Calculated properties

Calculations on monoclinic C<sub>2</sub>H<sub>10</sub>BN (space group P2<sub>1</sub>/c, no. 14) (P = 1.5 GPa) with rVV10 (remark: doubtful) yield a conduction-band effective mass of 2.00 mₑ.